Calculated properties

At the RPBE level, a Sn monomer on Cu(100) (unreacted adsorbed state) (remark: the same calculation in r2SCAN+rVV10 missed its lab check) shows a −E<sub>ads</sub>, relative to the free atom (positive for stable adsorption) of 3.16 eV. According to rev-vdW-DF2, a single Ru adatom on bare AlN(10-10) (unreacted with the surface) (remark: the same calculation in r2SCAN+rVV10 missed its lab check) has a −E<sub>ads</sub>, relative to the free atom (positive for stable adsorption) of 3.57 eV. According to rev-vdW-DF2, a single Ta adatom on Si(111), with one CH3 on each top Si atom (unreacted with the surface) (remark: the same calculation in r2SCAN+rVV10 missed its lab check; may include a change of the surface itself; rests on an intact structure that is metastable against reacting with the surface; a lower structure may have been missed) has a −E<sub>ads</sub>, relative to the free atom (positive for stable adsorption) of 0.19 eV. According to GGA-PBEsol, a single Pd adatom on Ru(0001), with a quarter layer of O in hcp hollows (2×2) (unreacted adsorbed state) (remark: the same calculation in r2SCAN+rVV10 missed its lab check) has a −E<sub>ads</sub>, relative to the free atom (positive for stable adsorption) of 3.67 eV. According to HSE06+D3(BJ)//r²SCAN+rVV10, a single Cu adatom on α-cristobalite SiO2(101) with 4.9 NH2 per nm² (unreacted adsorbed state) (remark: the same calculation in r2SCAN+rVV10 missed its lab check; the surface is metastable, as it has a lower form) has a −E<sub>ads</sub>, relative to the free atom (positive for stable adsorption) of 0.72 eV. At the r²SCAN+rVV10 level, a single Ru adatom on hydroxylated α-Al2O3(0001), with 15.3 bridging OH per nm² (unreacted with the surface) (remark: this method missed its lab check; rests on an intact structure that is metastable against reacting with the surface) shows a −E<sub>ads</sub>, relative to the free atom (positive for stable adsorption) of 1.01 eV. According to RPBE, an Au monomer on Ir(111) (unreacted adsorbed state) (remark: the same calculation in r2SCAN+rVV10 missed its lab check) has a −E<sub>ads</sub>, relative to the free atom (positive for stable adsorption) of 2.42 eV. At the r²SCAN+rVV10 level, a lone iridium adatom on the graphene surface (unreacted adsorbed state) (remark: this method missed its lab check) shows a −E<sub>ads</sub>, relative to the free atom (positive for stable adsorption) of 1.18 eV. According to r²SCAN+rVV10, a single Rh adatom on chlorinated monoclinic HfO2(-111), with 2.3 terminal Cl and 6.9 bridging Cl per nm² (allowing chemical reaction with the surface) (remark: this method missed its lab check; may include a change of the surface itself; it reacts with the surface, and a lower structure may well be missing) has a −E<sub>ads</sub>, relative to the free atom (positive for stable adsorption) of 3.36 eV. At the r²SCAN+rVV10 level, a single Au adatom on TiN(111), with a full layer of O in the places of the next N (unreacted with the surface) (remark: this method missed its lab check; rests on an intact structure that is metastable against reacting with the surface; an idealized termination) shows a −E<sub>ads</sub>, relative to the free atom (positive for stable adsorption) of 0.60 eV. At the r²SCAN+rVV10 level, an individual titanium atom on otherwise adsorbate-free W<sub>2</sub>N(001) with a tetragonal β-Mo<sub>2</sub>N-type lattice (unreacted adsorbed state) (remark: this method missed its lab check; the slab's magnetism may be an artefact; the surface is metastable, as it has a lower form) shows a −E<sub>ads</sub>, relative to the free atom (positive for stable adsorption) of 4.74 eV. At the RPBE level, a single Mo adatom on bare CoSi2(111), ending in a Si-Co-Si trilayer (unreacted adsorbed state) (remark: the same calculation in r2SCAN+rVV10 missed its lab check) shows a −E<sub>ads</sub>, relative to the free atom (positive for stable adsorption) of 5.49 eV. According to RPBE, a Sb monomer on Mo(110) (unreacted adsorbed state) (remark: the same calculation in r2SCAN+rVV10 missed its lab check) has a −E<sub>ads</sub>, relative to the free atom (positive for stable adsorption) of 4.12 eV. According to HSE06+D3(BJ)//r²SCAN+rVV10, an isolated Mo atom adsorbed on the clean α-MoO<sub>3</sub>(010) surface (unreacted adsorbed state) (remark: the same calculation in r2SCAN+rVV10 missed its lab check; the program warned about an electronic state) has a −E<sub>ads</sub>, relative to the free atom (positive for stable adsorption) of 4.66 eV. At the RPBE level, an Al monomer on Co(0001) (unreacted adsorbed state) (remark: the same calculation in r2SCAN+rVV10 missed its lab check) shows a −E<sub>ads</sub>, relative to the free atom (positive for stable adsorption) of 3.13 eV. According to rev-vdW-DF2, a single Cu adatom on Si0.5Ge0.5(100)-(2×1), with one H on each dimer atom (unreacted adsorbed state) (remark: the same calculation in r2SCAN+rVV10 missed its lab check; an atom lies within the surface) has a −E<sub>ads</sub>, relative to the free atom (positive for stable adsorption) of 1.74 eV.